DFT results

Calculations on γ-HMnO2 (space group P21/c) (at 4 GPa) with hybrid DFT (HSE06) yield a computed direct band gap of 3.219 eV and a largest local magnetic moment (spin contribution) of 3.748 Bohr magnetons.

Calculations on MgMnSe2 (space group Cm) with revPBE yield a magnetic moment per atom of 1.25 μ_B/atom.

Calculations on Sb2Te3 (space group R-3m) (-3% biaxial strain in the (0001) plane) with r2SCAN+rVV10 yield an energy difference ΔE with respect to the unstrained lattice of 15.07 meV atom⁻¹ and an average in-plane stress (σxx + σyy)/2 (tensile > 0) of -2.522 GPa.

Calculations on Sc2PbHfO6 (space group Pmn21) with MACE-MPA-0 (machine-learned potential) (remark: without LO-TO splitting) yield a highest-frequency Γ mode without LO–TO splitting of 616 cm⁻¹.

With PET-MAD-S 1.6 (machine-learned potential), we obtain for BeY3PS4 (space group P-43m) (-3% biaxial strain in the (001) plane) an energy difference ΔE with respect to the unstrained lattice of 11.39 meV atom⁻¹ and an average in-plane stress (σxx + σyy)/2 (tensile > 0) of -2.764 GPa.

Calculations on MgZnCl4 (space group P-4m2) (+2% uniaxial strain along [110], other dimensions held) with rev-vdW-DF2 yield an effective mass of electrons of 0.44 m₀.

With DFT (r2SCAN), we obtain for KNaBeF4 (space group P63) (remark: doubtful) an orientationally averaged effective hole mass (harmonic average) of 5.764 m₀.

With DFT-PBE, we obtain for C2Si3 (space group Imm2) a computed band gap Eg of 0.00 eV.